First-principles data

Task: estimate the HSE06 hybrid DFT result for L12 CrCo3 (space group Pm-3m) (remark: doubtful: the cells may be in different spin or electronic states, so their differences needn't come from the stated change).
Answer: electronic density of states near the Fermi level (within about 0.2 eV) 0.230 states/eV per atom, spin polarisation near the Fermi level -76.90 % and maximum site-projected spin moment 3.489 Bohr magnetons

Task: estimate the HSE06 hybrid DFT result for MgV4C2Sb (space group P-6m2).
Answer: electronic density of states near the Fermi level (within about 0.2 eV) 0.494 states/eV per atom

Q: What does DFT (PBEsol) give for CoPt2Ni (space group P4/mmm)?
A: The electronic density of states near the Fermi level (within about 0.2 eV) is 1.251 states/eV per atom, the Fermi velocity averaged over the Fermi surface is 3.170 10⁵ m/s, the spin polarisation near the Fermi level is -62.99 % and the maximum site-projected spin moment is 1.915 Bohr magnetons.

Q: What does r2SCAN meta-GGA give for Sn2GaCuO6 (space group R3) (remark: doubtful: the average over energy may be far from the value at the Fermi level itself, and can even change the other way)?
A: The electronic density of states near the Fermi level (within about 0.2 eV) is 0.733 states/eV per atom.

Task: estimate the vdW-DF2 result for PdTiP (space group P-62m).
Answer: electronic density of states near the Fermi level (within about 0.2 eV) 0.975 states/eV per atom

Q: What does optB86b-vdW give for Nb5Zn (space group P-62m)?
A: The electronic density of states near the Fermi level (within about 0.2 eV) is 1.294 states/eV per atom.

Q: What does r2SCAN meta-GGA give for Fe7Al2 (space group P-3m1) (at 6 GPa)?
A: The electronic density of states near the Fermi level (within about 0.2 eV) is 0.489 states/eV per atom, the spin polarisation near the Fermi level is -36.32 % and the maximum site-projected spin moment is 2.595 Bohr magnetons.

Q: What does DFT (PBEsol) give for Pd5Rh (space group P4/mmm) ((100) biaxial strain, ε = -2%)?
A: The electronic density of states near the Fermi level (within about 0.2 eV) is 1.917 states/eV per atom, the strain energy is 11.05 meV atom⁻¹ and the average in-plane normal stress (+ tensile, − compressive) is -6.106 GPa.

Q: What does HSE06 hybrid DFT give for WVNb (space group I4mm)?
A: The electronic density of states near the Fermi level (within about 0.2 eV) is 0.874 states/eV per atom, the Fermi velocity averaged over the Fermi surface is 5.145 10⁵ m/s, the second-order elastic constant C11 is 307.9 GPa, the second-order elastic constant C12 is 205.5 GPa, the second-order elastic constant C13 is 172.4 GPa and the second-order elastic constant C33 is 333.8 GPa.

Task: estimate the r2SCAN-L result for La2Y2Ge2O (space group I4/mmm) (remark: doubtful: the average over energy may be far from the value at the Fermi level itself, and can even change the other way).
Answer: electronic density of states near the Fermi level (within about 0.2 eV) 0.993 states/eV per atom

Q: What does r2SCAN+D3(BJ)-ATM give for Ba2Rh2Zn (space group Immm)?
A: The electronic density of states near the Fermi level (within about 0.2 eV) is 0.361 states/eV per atom.

Task: estimate the HISS result for TaNi6Ga (space group P-6m2).
Answer: electronic density of states near the Fermi level (within about 0.2 eV) 0.287 states/eV per atom

Task: estimate the r2SCAN meta-GGA result for ZrCr2 (space group Fd-3m) (on the lattice of NbCr2).
Answer: electronic density of states near the Fermi level (within about 0.2 eV) 0.605 states/eV per atom and maximum site-projected spin moment 0.000 Bohr magnetons

Q: What does r2SCAN meta-GGA give for C16 NiZr2 (space group I4/mcm) (+2.25% axial strain in the [110] direction)?
A: The electronic density of states near the Fermi level (within about 0.2 eV) is 0.933 states/eV per atom, the strain energy is 0.674 meV atom⁻¹ and the axial stress under uniaxial loading (tensile positive) is 0.517 GPa.

Task: estimate the mBEEF result for BeNaRb2F6 (space group Fm-3m) (remark: doubtful: the average over energy may be far from the value at the Fermi level itself, and can even change the other way).
Answer: electronic density of states near the Fermi level (within about 0.2 eV) 1.429 states/eV per atom

Task: estimate the HSE06 hybrid DFT result for Cu2PtLa (space group R3m).
Answer: electronic density of states near the Fermi level (within about 0.2 eV) 0.335 states/eV per atom and Fermi velocity averaged over the Fermi surface 5.793 10⁵ m/s